Within r2SCAN meta-GGA, TaCo₃S₄ (P4̄3m) (remark: not the ground state; doubtful: the cells may be in different spin or electronic states, so their differences needn't come from the stated change) is found to have a volume of 19.3 A^3/atom.
Within DFT-LDA, BaSr5Si2O10 (Fmm2) (remark: doubtful) is found to have an orientationally averaged effective hole mass (harmonic average) of 1.208 m0.
Within HSE06 hybrid DFT, L12 Au₃Cu ((110) plane strained biaxially by -2%) (remark: without LO-TO splitting) is found to have a top zone-centre optical mode of 168 cm⁻¹.
ordered CdS₀.₇₅Se₀.₂₅ (P4̄m2) was studied in PET-OMAD-S (machine-learned potential), where its volume equals 25.5 A^3/atom.
Within rVV10, MoSTe (Cm) (uniaxial strain ∥ [010]: +3%) is found to have an energy relative to the unstrained structure of 7.875 meV/atom and a uniaxial stress (tension positive) of 3.561 GPa.
Al₆P₂AsSb₃ (P3m1) ((112̄0) plane strained biaxially by -3%) was studied in PET-OMAD-S (machine-learned potential) (remark: without LO-TO splitting), where its top zone-centre optical mode equals 437 cm⁻¹.
Within r2SCAN meta-GGA, InGaAl₂P₄ (P4̄2m) (remark: without LO-TO splitting) is found to have a top zone-centre optical mode of 426 cm⁻¹.
Within r2SCAN meta-GGA, TlSnGaF₆ (P3) is found to have an electron effective mass of 0.75 m0.
Pd₂AsTe (P6̄m2) was studied in SCAN, where its mean density of states in a window of roughly ±0.2 eV centred on E_F equals 0.486 states/eV per atom and its average v_F equals 6.041 10⁵ m/s.
BaMg₂Si₂ (I4/mmm) was studied in r2SCAN meta-GGA, where its formation energy equals -0.40 eV atom⁻¹.
Ba₂LuFeO₆ (Fm3̄m) was studied in LC-ωPBE (remark: not the ground state), where its lowest q = 0 optical phonon frequency ν_opt (minus sign if imaginary) equals 127.6 cm⁻¹.
Within DFT (PBEsol), Na2LiAlI4 (I4/mmm) is found to have a volume of 31.4 A^3/atom.
Within PET-MAD-S 1.6 (machine-learned potential), NaScIn2Cl6 (R3) is found to have a formation energy of -1.81 eV atom⁻¹.
Within revTPSS, RuAl₃ (P3̄m1) (remark: doubtful) is found to have an average v_F of 5.623 10⁵ m/s.
Within DFT-LDA, Co₂AlSi₂ (P3̄m1) ((0001) plane strained biaxially by +2%) is found to have a mean density of states in a window of roughly ±0.2 eV centred on E_F of 0.311 states/eV per atom, an energy relative to the unstrained structure of 11.04 meV/atom and a mean in-plane stress σ_∥ (positive = tensile) of 7.288 GPa.
Ru2CuNi (P4mm) was studied in HSE06 hybrid DFT, where its mean density of states in a window of roughly ±0.2 eV centred on E_F equals 0.844 states/eV per atom and its average v_F equals 4.531 10⁵ m/s.